* B2 AuLi: PW91 electronic DOS in a window of about ±0.2 eV centered on the Fermi energy 0.236 states/eV per atom, average electron speed at the Fermi level 11.16 10⁵ m/s
* Bi2FeAlO6 (space group P4/mmm), at 1.5 GPa: GGA-PBEsol electronic DOS in a window of about ±0.2 eV centered on the Fermi energy 0.302 states/eV per atom, spin polarization near the Fermi level -58.61 %
* orthorhombic Al₄ZnAg₂Pd (space group No. 38), -1.6% (010) biaxial strain: GGA-PBEsol electronic DOS in a window of about ±0.2 eV centered on the Fermi energy 0.222 states/eV per atom, avg. in-plane stress (+ = tension) -1.266 GPa
* hexagonal GaAuHf (space group No. 187): vdW-DF-C09 electronic DOS in a window of about ±0.2 eV centered on the Fermi energy 0.461 states/eV per atom
* cubic Ag₂O₃ (space group No. 224): LDA electronic DOS in a window of about ±0.2 eV centered on the Fermi energy 0.711 states/eV per atom
* CdI2-type PtSe₂, -3% (0001) biaxial strain: LDA+SOC electronic DOS in a window of about ±0.2 eV centered on the Fermi energy 0.260 states/eV per atom
* monoclinic SnPdCu₂ (space group No. 11), +1% (001) biaxial strain, out-of-plane dimension fixed: r²SCAN electronic DOS in a window of about ±0.2 eV centered on the Fermi energy 0.343 states/eV per atom, energy difference ΔE with respect to the unstrained lattice 2.442 meV per atom, avg. in-plane stress (+ = tension) 2.819 GPa
* hexagonal Ac₃Ge (space group No. 194): LAK (remark: doubtful) electronic DOS in a window of about ±0.2 eV centered on the Fermi energy 0.901 states/eV per atom
* tetragonal ReW₂Nb (space group No. 99): WC electronic DOS in a window of about ±0.2 eV centered on the Fermi energy 0.499 states/eV per atom
* hexagonal YPdAl (space group P-62m): LAK electronic DOS in a window of about ±0.2 eV centered on the Fermi energy 0.638 states/eV per atom
* NiAs-type MoN, -2.4% (101̄0) biaxial strain: GGA-PBE electronic DOS in a window of about ±0.2 eV centered on the Fermi energy 0.451 states/eV per atom, average electron speed at the Fermi level 7.132 10⁵ m/s
* hexagonal Li₂SeO (space group No. 186): GGA-PBEsol electronic DOS in a window of about ±0.2 eV centered on the Fermi energy 0.245 states/eV per atom
* tetragonal Ta₂ZrN₃ (space group No. 139): r²SCAN electronic DOS in a window of about ±0.2 eV centered on the Fermi energy 0.355 states/eV per atom
* Mn3Se2 (space group P4mm), +6.75% shear strain between [100] and [001]: r²SCAN electronic DOS in a window of about ±0.2 eV centered on the Fermi energy 0.419 states/eV per atom, spin polarization near the Fermi level -93.93 %, maximum local spin moment 4.217 μ_B
* orthorhombic GeSn₂C₂ (space group No. 44): GGA-PBE electronic DOS in a window of about ±0.2 eV centered on the Fermi energy 0.346 states/eV per atom
* cubic Fe (space group No. 225): GGA-PBEsol (remark: doubtful) electronic DOS in a window of about ±0.2 eV centered on the Fermi energy 1.599 states/eV per atom, average electron speed at the Fermi level 3.775 10⁵ m/s, arithmetic mean of the Voigt and Reuss shear moduli 194.9 GPa, modulus of elasticity (Hill average) 485.1 GPa, C11 471.4 GPa, C12 238.9 GPa [experimental value: Fe (Im-3m): Young's modulus = 206 GPa (293 K); Fe (α, Im-3m): shear modulus = 82 GPa (293 K)]
* orthorhombic ordered In₀.₇₅Ga₀.₂₅As (space group No. 47), external pressure of 3 GPa: GGA-PBE electronic DOS in a window of about ±0.2 eV centered on the Fermi energy 0.394 states/eV per atom
* tetragonal Fe₂Mo₂N (space group No. 123): LDA electronic DOS in a window of about ±0.2 eV centered on the Fermi energy 0.948 states/eV per atom, spin polarization near the Fermi level 27.47 %, maximum local spin moment 0.684 μ_B
* trigonal Nb₂WC₃ (space group No. 164), -1% (0001) biaxial strain: GGA-PBE electronic DOS in a window of about ±0.2 eV centered on the Fermi energy 0.414 states/eV per atom, energy difference ΔE with respect to the unstrained lattice 4.198 meV per atom, avg. in-plane stress (+ = tension) -5.834 GPa
* WNb6 (space group Fmmm), -2.4% uniaxial strain along [100]: GGA-PBEsol electronic DOS in a window of about ±0.2 eV centered on the Fermi energy 1.165 states/eV per atom, energy difference ΔE with respect to the unstrained lattice 5.957 meV per atom, stress along the uniaxial loading direction (positive for tension) -4.276 GPa
* tetragonal MoNi (space group No. 123): LDA (VWN) electronic DOS in a window of about ±0.2 eV centered on the Fermi energy 1.042 states/eV per atom, average electron speed at the Fermi level 4.018 10⁵ m/s, direction-averaged Drude plasma frequency 7.041 eV, ħω_p,ab 7.515 eV, Drude ħω_p (c-axis component) 5.981 eV, direction-averaged ρλ 5.266 10⁻¹⁶ Ω m²
* hexagonal CoRh (space group No. 187), +2.4% (101̄0) biaxial strain, out-of-plane dimension fixed: rSCAN electronic DOS in a window of about ±0.2 eV centered on the Fermi energy 0.843 states/eV per atom, average electron speed at the Fermi level 4.376 10⁵ m/s, spin polarization near the Fermi level -52.19 %, maximum local spin moment 2.120 μ_B
* C15 ScAl2 (space group Fd-3m): GGA-PBEsol electronic DOS in a window of about ±0.2 eV centered on the Fermi energy 0.615 states/eV per atom
* rhombohedral ordered Hf₀.₅Zr₀.₅C (space group No. 166), -1.2% (0001) biaxial strain: GGA-PBEsol electronic DOS in a window of about ±0.2 eV centered on the Fermi energy 0.149 states/eV per atom, energy difference ΔE with respect to the unstrained lattice 5.990 meV per atom, avg. in-plane stress (+ = tension) -6.479 GPa